Relaxed structures from a DFT study of the reaction O-Zr(NMe2)3* → O-ZrH(NMe2)2* + MeN=CH2 (β-hydride elimination; following O-H* + Zr(NMe2)4 → O-Zr(NMe2)3* + HNMe2; the grafted Zr is bonded to two O of the surface) on hydroxylated monoclinic ZrO2(-111), with 4.5 bridging OH per nm²

They can include metastable forms, forms that only their symmetry keeps from distorting, and reference structures, such as a clean host or a free molecule. Many lattices were held, and may come from another functional. Learned potentials proposed many of the starting structures, and made any amorphous part.

A slab (4 C, 24 H, 2 N, 78 O and 37 Zr atoms), relaxed in r2SCAN+rVV10 with the first 45 atoms held:
145
Lattice="11.9703 0 0 -4.9808 11.1149 0 0 0 27.5" pbc="T T F"
H 0.136 2.003 6.001
H 6.455 5.707 6.001
H 0.808 9.414 6
H 7.439 2.711 6.131
H 1.79 6.416 6.131
H -3.862 10.115 6.135
O -0.314 2.757 6.399
O 6.005 6.461 6.4
O 0.357 10.167 6.4
O 7.946 3.331 6.665
O 2.297 7.037 6.664
O -3.355 10.739 6.665
O 10.665 0.424 7.316
O 5.014 4.129 7.315
O -0.636 7.834 7.316
O 4.149 0.677 7.63
O 8.146 0.699 7.563
Zr 9.684 2.355 7.648
O -1.501 4.382 7.631
O 2.496 4.404 7.561
Zr 4.033 6.059 7.648
O -3.155 8.109 7.562
O 4.819 8.087 7.63
Zr -1.617 9.764 7.647
Zr 3.741 2.632 8.046
Zr -1.91 6.337 8.046
Zr 4.411 10.042 8.046
Zr 6.226 0.108 8.101
Zr 0.575 3.813 8.1
Zr 6.894 7.518 8.101
O 1.751 2.014 8.175
O 8.07 5.719 8.178
O 2.42 9.424 8.178
Zr 0.501 0.4 8.405
Zr 6.821 4.106 8.405
Zr 1.17 7.811 8.405
O 5.89 2.14 8.743
O 0.24 5.845 8.743
O 6.559 9.55 8.743
O -0.659 2.231 9.026
O 5.661 5.936 9.027
O 0.01 9.641 9.027
O 8.57 3.07 9.241
O 2.919 6.775 9.241
O -2.731 10.48 9.241
O 3.786 2.988 9.995
O -1.848 6.722 9.999
O 4.463 10.419 9.979
O 6.669 0.198 10.308
O 1.034 3.889 10.341
O 7.36 7.595 10.318
O 0.25 0.315 10.544
O 6.564 4.022 10.546
O 0.913 7.724 10.549
Zr 5.554 2.029 10.841
Zr 6.237 9.435 10.841
Zr -0.106 5.749 10.886
O -1.402 4.168 11.031
O 4.922 7.878 11.039
O 4.244 0.46 11.078
Zr -0.282 2.331 11.168
Zr 6.046 6.044 11.163
Zr 2.971 7.254 11.25
Zr 0.399 9.746 11.171
Zr 8.618 3.559 11.256
Zr -2.683 10.939 11.288
O 9.73 1.741 11.387
O 4.077 5.424 11.39
O -1.548 9.139 11.441
Zr 8.425 0.171 11.563
Zr 2.769 3.858 11.596
Zr -2.841 7.556 11.615
O 1.782 1.83 11.929
O 8.115 5.587 11.894
O 2.46 9.288 11.858
O 7.289 1.993 12.105
O 1.655 5.704 12.129
O -4.001 9.39 12.093
O 4.553 2.907 12.441
O 5.224 10.383 12.399
O -1.085 6.598 12.495
O -0.244 2.77 13.204
O 6.068 6.429 13.178
O 0.454 10.196 13.21
O 8.961 3.628 13.381
O 3.325 7.367 13.387
O -2.376 10.997 13.555
O 8.089 0.044 13.668
O 2.416 3.741 13.692
O -3.142 7.477 13.737
Zr 7.816 5.479 14.016
Zr 2.201 9.175 13.999
Zr 1.49 1.751 14.058
Zr 7.792 2.089 14.314
Zr 2.105 5.783 14.317
O 0.927 7.586 14.336
Zr 4.59 3.278 14.374
O 6.592 3.882 14.352
O 6.328 8.826 14.446
Zr -3.676 9.414 14.371
Zr 5.215 10.655 14.355
O 0.252 0.14 14.509
Zr -1.043 6.95 14.551
O 5.846 1.502 14.845
O 9.819 1.518 14.777
Zr -1.367 3.523 14.787
O 4.168 5.206 14.77
Zr 4.95 7.247 14.766
Zr -0.56 11.063 14.813
O 0.185 5.18 14.86
O -2.342 5.404 15.04
O 3.317 1.772 15.087
O -1.465 9.057 15.099
O 3.956 9.194 15.156
O 6.747 6.404 15.737
O 1.187 10.006 15.723
O 0.376 2.607 15.781
O 8.667 3.115 16.045
O 3.068 6.839 16.019
H 7.241 7.142 16.141
H 0.874 3.285 16.253
H 1.737 10.588 16.258
H 8.2 3.867 16.431
H 2.658 7.621 16.406
O -3.77 8.984 16.411
H 1.814 0.537 16.932
N -1.057 7.045 17.008
H 0.726 8.177 17.078
Zr -2.024 8.965 17.179
N -1.148 10.966 17.156
H 0.956 6.443 17.337
H -1.169 4.986 17.512
H 9.247 5.829 17.467
C 0.287 7.287 17.549
C 2.677 0.663 17.593
H 2.925 1.731 17.593
C -1.673 5.941 17.741
H 5.421 1.079 17.873
H 0.712 10.442 18.045
C 4.938 0.114 18.092
H 2.373 0.383 18.614
H 0.261 7.436 18.638
H -1.602 6.102 18.825
H 4.567 0.144 19.124
H -1.955 8.878 19.128
